Computed values

an O vacancy near the interface of amorphous Y2O3 on amorphous SiO2, 1.3 Å into the amorphous Y2O3 from interface 1, at a site bonded to 4 Y, Fermi level at the VBM of amorphous Y2O3, against O2 molecules / HISS (remark: one site in one model; not converged with the cell's size; a lower structure may be missing; not checked against measurements) / defect formation energy in charge state +2 -1.97 eV
S on O's site near the interface of amorphous HfO2 on monolayer MoS2, 1.4 Å into the amorphous HfO2 from interface 2, at a site bonded to 3 Hf, Fermi level at the VBM of monolayer MoS2, against orthorhombic S8 and O2 molecules / r2SCAN+rVV10 (remark: one site in one model; includes a wider rearrangement of the stack; not converged with the cell's size; an unsure charge correction; not checked against measurements) / defect formation energy in charge state +6 -0.38 eV / defect formation energy in charge state +5 -0.24 eV
SiFN(CH3)2 adsorbed on Si-terminated HfSi(210) (axes b < c < a) / rev-vdW-DF2 (remark: this method missed its lab check) / E_f vs. CH4(g), NH3(g), SiH4(g), HF(g) and H2(g) -1.06 eV
near-interfacial V_Si center in a Si2N2O-on-Si(001) stack, 0.9 Å into the Si from interface 2, at a site bonded to 1 N + 1 O + 2 Si, Fermi level at the VBM of Si, against Si / DFT-r2SCAN (remark: one site in one model; includes a wider rearrangement of the stack; not checked against measurements) / defect formation energy in charge state -2 4.15 eV